Computed values

formula & space group & case & theory & remark & result \\
\hline
wurtzite GaN & P6$_{3}$mc & iron-nitrogen pair (Fe$_{Ga}$–N$_{i}$), overall spin moment 4 μB when the defect charge is 0, 3 μB when it is -1 & HSE06 & such values missed their lab check & emission width at 0 K (hole capture at charge -1) 0.35 eV \\
HfZrO4 & Pc & Mg on Hf's site next to a vacancy of O, on the O site with 2 Hf + 1 Zr neighbours at a mean 2.11 Å, net spin 0 μB at charge 0 and 1 μB at charge -1 & HISS & the host also self-traps holes; such values missed their lab check & emission width at 0 K (hole capture at charge -1) 0.54 eV \\
α-Al$_{2}$O$_{3}$ & - & technetium incorporated on the aluminum sublattice, overall spin moment 2 μB when the defect charge is +2, 3 μB when it is +1 & DD-r2SCAN & such values missed their lab check & emission width at 0 K (electron capture at charge +2) 0.81 eV \\
quartz-type GeO$_{2}$ & - & sulfur incorporated on the oxygen sublattice, overall spin moment 1 μB when the defect charge is +1, 0 μB when it is 0 & DD-r2SCAN & the same atoms are lower as another defect; such values missed their lab check & emission width at 0 K (electron capture at charge +1) 0.53 eV; emission width at 0 K (hole capture at charge 0) 0.52 eV \\